Simulation summary

Q: What does r2SCAN+rVV10 give for antipolar o-ZrO2 (Pbca) with 6.25% Ca cation substitution compensated by 3.12% vacancies on the O sublattice (coherent with the (111) plane of the polar phase at +2% biaxial strain, in its own most stable orientation, one SQS supercell (Zr30Ca2O62))?
A: The mean Ca charge state from Bader partitioning, positive for electron loss is 1.60 e, the mean Zr charge state from Bader partitioning, positive for electron loss is 2.68 e and the mean O charge state from Bader partitioning, positive for electron loss is -1.35 e.

Q: What does r2SCAN+rVV10 give for monoclinic P21/c HfO2 co-doped with Ca (6.25%) and W (6.25%) on the cation sublattice (fully relaxed, single Hf28Ca2W2O64 SQS)?
A: The mean Ca charge state from Bader partitioning, positive for electron loss is 1.57 e, the mean Hf charge state from Bader partitioning, positive for electron loss is 2.72 e, the mean W charge state from Bader partitioning, positive for electron loss is 3.14 e and the mean O charge state from Bader partitioning, positive for electron loss is -1.34 e.